DFT results

With r2SCAN+rVV10, we obtain for C2/m HgCdO2(11-1) on P42/mnm TiO2(100) an ideal work of separation of 0.793 J m⁻², a shortest nearest-neighbor distance across the interface of 1.84 Å and a potential step due to the interface dipole of -1.59 eV. With r2SCAN+rVV10, we obtain for cubic barium oxide (100) on B1 magnesium oxide (100) an ideal work of separation of 0.470 J m⁻², a shortest nearest-neighbor distance across the interface of 2.14 Å and a potential step due to the interface dipole of -1.02 eV. With r2SCAN+rVV10, we obtain for hexagonal hafnium (10$\bar{1}$1) on orthorhombic Ag$_2$GeS$_3$ (010) (remark: this method failed a lab check: work of separation) an ideal work of separation of 3.68 J m⁻². With r2SCAN+rVV10, we obtain for a stack of two As$_2$O$_3$ monolayers a W$_{sep}$ of 0.292 J m⁻², an interfacial shear stiffness of 25.0 GPa/nm and a vdW gap between facing atomic planes of 2.56 Å. With r2SCAN+rVV10, we obtain for rhombohedral nickel titanate (0001) on trigonal magnesium bromide (0001) an ideal work of separation of 0.316 J m⁻², a shortest nearest-neighbor distance across the interface of 2.90 Å and a potential step due to the interface dipole of 0.414 eV. Calculations on a molybdenum sulfide selenide/In2Se3-tet van der Waals heterostructure with r2SCAN+rVV10 with HSE06 band edges yield a conduction band discontinuity ΔE$_c$ (positive if higher in MoSeS) of -0.362 eV. Calculations on orthorhombic barium magnesium fluoride (010) on cubic germanium (100), fit 2 with r2SCAN+rVV10 yield an ideal work of separation of 0.388 J m⁻², a shortest nearest-neighbor distance across the interface of 2.35 Å and a potential step due to the interface dipole of -1.09 eV. Calculations on yttrium (0001)/1L gallium telluride with r2SCAN+rVV10 (remark: the sheet didn't stay whole) yield a W$_{ad}$ (unrelaxed) of 2.78 J m⁻², an interfacial spacing of 2.38 Å, a work function Φ of the contact of 3.34 eV and a vacuum level (VL) shift due to the added sheet of 1.23 eV. With r2SCAN+rVV10, we obtain for Pm-3m CsPbCl3(100) on F-43m InP(100), fit 2 an ideal work of separation of 0.814 J m⁻², a shortest nearest-neighbor distance across the interface of 2.54 Å and a potential step due to the interface dipole of -0.0443 eV. With r2SCAN+rVV10 with HSE06 band edges, we obtain for the niobium (110)–Ca-ended calcium zirconate (010) interface a Schottky barrier Φ$_n$ of 1.07 eV. With r2SCAN+rVV10 with HSE06 band edges, we obtain for orthorhombic gadolinium aluminate (100) on top of monoclinic copper germanium sulfide (010) (remark: 4f levels left out) a valence band discontinuity ΔE$_v$ (positive if higher in GdAlO$_3$) of -3.55 eV and a conduction band discontinuity ΔE$_c$ (positive if higher in GdAlO$_3$) of 2.05 eV. With r2SCAN, we obtain for Hf3Nb on amorphous Al2O3 (remark: a learned potential made the glass) a work function of the metal surface exposed by separating the interface of 3.48 eV and a W$_{sep}$ (unrelaxed) of 4.34 J m⁻². With r2SCAN+rVV10 with HSE06 band edges, we obtain for rhombohedral molybdenum disulfide (0001) on top of cubic SiGe (110) a valence band discontinuity ΔE$_v$ (positive if higher in MoS$_2$) of -0.399 eV and a conduction band discontinuity ΔE$_c$ (positive if higher in MoS$_2$) of 0.00317 eV. With HSE06+SOC, we obtain for GaAs0.6875P0.3125/AlAs0.5625P0.4375 on AlAs0.625P0.375(001) a conduction band discontinuity ΔE$_c$ (positive if higher in AlAs$_{0.5625}$P$_{0.4375}$) of -0.335 eV, a valence band discontinuity ΔE$_v$ (positive if higher in GaAs$_{0.6875}$P$_{0.3125}$) of 0.653 eV, a calculated bandgap of GaAs$_{0.6875}$P$_{0.3125}$ of 1.70 eV and a calculated bandgap of AlAs$_{0.5625}$P$_{0.4375}$ of 2.02 eV. With r2SCAN+rVV10, we obtain for hexagonal strontium (10$\bar{1}$0) on trigonal CaMg$_2$Bi$_2$ (10$\bar{1}$1) (remark: this method failed a lab check: work of separation) an ideal work of separation of 0.684 J m⁻². With r2SCAN+rVV10 with HSE06 band edges, we obtain for hexagonal molybdenum ditelluride (0001) on top of trigonal GST (0001) a valence band discontinuity ΔE$_v$ (positive if higher in MoTe$_2$) of -0.603 eV and a conduction band discontinuity ΔE$_c$ (positive if higher in MoTe$_2$) of 0.273 eV. Calculations on Pnnm PtGe2(110) on Pm-3n Mo3Si(110) with r2SCAN+rVV10 yield an ideal work of separation of 4.01 J m⁻², a shortest nearest-neighbor distance across the interface of 2.46 Å and a Φ(PtGe$_2$) − Φ(Mo$_3$Si) of 0.615 eV. With r2SCAN+rVV10, we obtain for hexagonal Pt$_2$B (0001) on orthorhombic Si$_2$CN$_4$ (100) (remark: this method failed a lab check: work of separation) an ideal work of separation of 1.39 J m⁻². With r2SCAN+rVV10, we obtain for CuAu-type NbIr (100) on rhombohedral bismuth telluride (0001) (remark: this method failed a lab check: work of separation) an ideal work of separation of 1.87 J m⁻². With r2SCAN+rVV10, we obtain for Td-MoTe$_2$/1L zirconium disulfide a W$_{ad}$ (unrelaxed) of 0.252 J m⁻², an interfacial spacing of 3.32 Å, a work function Φ of the contact of 4.78 eV and a vacuum level (VL) shift due to the added sheet of 0.544 eV. Calculations on rhombohedral NaScO$_2$ (0001) on top of trigonal silica (10$\bar{1}$0) with r2SCAN+rVV10 with HSE06 band edges yield a valence band discontinuity ΔE$_v$ (positive if higher in NaScO$_2$) of 2.41 eV and a conduction band discontinuity ΔE$_c$ (positive if higher in NaScO$_2$) of 0.331 eV. With r2SCAN+rVV10 with HSE06 band edges, we obtain for a film of body-centered cubic molybdenum (110) on zircon-type hafnium silicate (110) (remark: this method failed a lab check: a barrier's change between two metals on one substrate) a Schottky barrier Φ$_n$ of 2.41 eV and a Schottky barrier Φ$_p$ of 4.88 eV. Calculations on hexagonal beryllium oxide (0001)A on rhombohedral lanthanum aluminate (10$\bar{1}$1), fit 2 with r2SCAN+rVV10 yield an ideal work of separation of 2.73 J m⁻², a shortest nearest-neighbor distance across the interface of 1.49 Å and a potential step due to the interface dipole of -1.02 eV. Calculations on a film of tetragonal copper dialuminide (101) on orthorhombic Ba$_5$Sb$_4$ (001) with r2SCAN+rVV10 with HSE06 band edges (remark: this method failed a lab check: a barrier's change between two metals on one substrate) yield a Schottky barrier Φ$_n$ of 0.334 eV and a Schottky barrier Φ$_p$ of 0.380 eV. Calculations on cubic sodium fluoride (100) on tetragonal silver gallium sulfide (110) with r2SCAN+rVV10 yield an ideal work of separation of 0.276 J m⁻², a shortest nearest-neighbor distance across the interface of 1.89 Å and a potential step due to the interface dipole of -1.65 eV. Calculations on I4/mcm Ta2Ni(101) on Pnnm PtGe2(010) with r2SCAN+rVV10 yield an ideal work of separation of 3.97 J m⁻², a shortest nearest-neighbor distance across the interface of 2.32 Å and a Φ(Ta$_2$Ni) − Φ(PtGe$_2$) of -0.258 eV. Calculations on bct indium (001) on tetragonal AgIn$_5$Se$_8$ (001) with r2SCAN+rVV10 (remark: this method failed a lab check: work of separation) yield an ideal work of separation of 0.552 J m⁻². With r2SCAN+rVV10 with HSE06 band edges, we obtain for osmium (0001)/1L zirconium nitride chloride (remark: this method failed a lab check: a barrier's change between two contacts, against spectra) a Schottky barrier Φ$_n$ of 0.364 eV and a Schottky barrier Φ$_p$ of 2.52 eV. Calculations on the ruthenium (0001)–TiO2-ended strontium titanate (001) interface with r2SCAN+rVV10 yield an interfacial separation of 2.04 Å. With r2SCAN+rVV10 with HSE06 band edges, we obtain for a film of body-centered cubic vanadium (111) on tetragonal Ba$_2$OTe (001) (remark: this method failed a lab check: a barrier's change between two metals on one substrate) a Schottky barrier Φ$_n$ of 0.216 eV and a Schottky barrier Φ$_p$ of 2.20 eV. Calculations on orthorhombic SrCaAl$_4$ (Imm2, No. 44) with r2SCAN yield a theoretical density of 2.73 g cm⁻³, a signed distance to the hull of all other phases (positive above) of 24 meV per atom, an energy of cohesion of 3.35 eV atom⁻¹ and a DOS at the Fermi level of 0.23 per eV per atom. Calculations on P63/mcm Ti5Si3(10-10) on Pm-3m HoMg(110) with r2SCAN+rVV10 yield an ideal work of separation of 2.83 J m⁻², a shortest nearest-neighbor distance across the interface of 2.76 Å and a Φ(Ti$_5$Si$_3$) − Φ(HoMg) of -0.0789 eV.